Crystal & Symmetry & Theory & Polycrystalline Poisson's ratio ν (Hill average) & Polycrystalline longitudinal elastic wave velocity v_l [km s⁻¹] & Polycrystalline transverse sound velocity [km s⁻¹] & Debye temperature from elastic wave velocities [K] \\
\hline
SnAuZr6 & Pm-3 & r2SCAN & 0.263 & 4.910 & 2.785 & 331.4 \\